Simulation summary

PBEsol run on La₄O₂Te₃S [Cm] finished: bulk modulus K = 66 GPa
rVV10 run on Mg2Ga2S2Se3 [P-3m1] finished: bulk modulus K = 40 GPa
PET-OMat-S (machine-learned potential) run on MoNbAs₂ [Imm2] finished: bulk modulus K = 170 GPa
SevenNet-0 (machine-learned potential) run on GaPdNb [P6₃/mmc] finished: bulk modulus K = 181 GPa
MACE-MPA-0+D3(BJ) (machine-learned potential) run on As₂SSe₂ [R3̄m] finished: bulk modulus K = 39 GPa
PBEsol run on Ta2WTi2 [I4mm] finished: bulk modulus K = 174 GPa
PET-OMat-S (machine-learned potential) run on SrCaTi2N4 [P4mm] finished: bulk modulus K = 126 GPa
PET-OMat-S (machine-learned potential) run on Ca2Sn4Se5S [Cmmm] finished: bulk modulus K = 49 GPa
PBEsol run on ordered PbS₀.₂₅Se₀.₇₅ [P4/mmm] finished: bulk modulus K = 55 GPa
optB88-vdW run on AuNaTe [F4̄3m] finished: bulk modulus K = 51 GPa
GFN1-xTB (tight binding) run on AgCu₃Br₄ [P4̄3m] finished: bulk modulus K = 48 GPa
PET-OMat-S (machine-learned potential) run on In₃Cu₂TiZr₂ [Amm2] finished: bulk modulus K = 100 GPa
HSE06 run on Sr3MgAg2 [P4/mmm] finished: bulk modulus K = 23 GPa
PBEsol run on AlTa [P6̄m2] finished: bulk modulus K = 164 GPa
PBEsol run on NbRuAl2 [P4/mmm] finished: bulk modulus K = 178 GPa
MACE-MPA-0 (machine-learned potential) run on CaPd2PSb [I4mm] finished: bulk modulus K = 78 GPa